We ran ωB97M-V/SMD//B3LYP-D4 with no outer waters on aqueous [Ba(C6H4O2)(H2O)6] (distorted dodecahedral, singlet, ligand bound by 2 phenolic O; ligand, in any protonation state: catecholate) and found that its Wiberg bond order from Ba to the ligand's phenolic O is 0.04, its lowest Wiberg bond order from Ba to water is 0.03 and its highest Wiberg bond order from Ba to water is 0.04.